Computed values

At the SG4 level, ordered Cs<sub>0.5</sub>Rb<sub>0.5</sub>HCl<sub>2</sub> (I422, tetragonal) shows an electron effective mass of 0.43 electron masses.